DFT results

[r2SCAN+SOC] hexagonal ruthenium monoboride (#194), (10-10) surface plane, slab thickness = 9.8 Å: work function = 5.09 eV
[r²SCAN] orthorhombic Sc3Pt2Al (#71): lattice constant a = 3.602 Å, lattice constant b = 4.356 Å, lattice constant c = 14.47 Å, density = 8.075 g/cm³, mean distance to the nearest neighbour = 2.708 Å, shortest distance between two atoms = 2.671 Å
[vdW-DF] layered LiMoO2 (#166): density of states within about 0.2 eV of the Fermi level = 0.249 states/eV per atom, mean Fermi velocity = 6.426 10⁵ m/s
[rMS-RPBEl] YAuCuIn (F-43m), (110) surface, 7.1 Å film (remark: doubtful: it includes the strain energy of another functional's geometry): surface energy = 1.04 J/m²
[SG4] orthorhombic LaPtSi2 (#63): density of states within about 0.4 eV of the Fermi level = 0.373 states/eV per atom
[r²SCAN] monoclinic HfTi2SiO8 (#3): lattice constant a = 4.525 Å, lattice constant b = 5.428 Å, lattice constant c = 4.883 Å
[vdW-DF-C09] trigonal SrLa2 (#164): lowest optical phonon at the zone centre (negative if imaginary) = 35.84 cm⁻¹
[r²SCAN] monoclinic FeCr2Se4 (#12), (110) surface plane, slab thickness = 10.2 Å: density of states within about 0.2 eV of the Fermi level = 0.438 states/eV per atom, spin polarisation near the Fermi level = 34.91 %, largest spin moment on one atom = 3.244 μB